When Vac_{N}-Fe_{Ga} in GaN (charge +3, spin 5/2, about C3v symmetry, nucleus: Ga with 4 N at 1.93 to 2.08 Å, 4.41 Å from the atom with the most spin) is calculated with DFT-HSE06 (remark: the isotropic part lacks core polarization), the principal ⁶⁹Ga hyperfine value (smallest in size) is 7.03 MHz, the principal ⁶⁹Ga hyperfine value (middle in size) is 7.03 MHz and the principal ⁶⁹Ga hyperfine value (largest in size) is 13.2 MHz.